HfSnZr (P4/nmm), substitutional Ga on the Sn site, 1 in 8
functional: PET-MAD-S 1.6 (machine-learned potential)
substitutional energy: 0.14 eV

As3S6Sc (P21/m), substitutional P on the S site (site 2 of 6), 1 in 24
functional: MACE-MPA-0+D3(BJ) (machine-learned potential)
substitutional energy: 1.15 eV

Ca2IrRh3 (R-3m), substitutional Pt on the Ir site, 1 in 4
functional: r2SCAN
substitutional energy: -0.96 eV

CIn2Ti4 (I41/amd), substitutional Zr on the Ti site (13-fold site), 1 in 16
functional: PBEsol
substitutional energy: -0.12 eV